Calculated properties

Co21B6Sb2 (space group Fm-3m) was studied in r2SCAN meta-GGA, where its real relative permittivity (n² − k²) at 633 nm equals -1.1.

GeNb2O6 (space group Cc) was studied in r²SCAN with spin–orbit coupling, where its Seebeck coefficient S of the undoped material in its most conductive direction at 900 K equals 419 μV K⁻¹, its Seebeck coefficient S of the undoped material at 900 K along the axis of second-highest conductivity equals -719 μV K⁻¹ and its undoped Seebeck coefficient along the third-best conducting direction at 900 K equals 448 μV K⁻¹.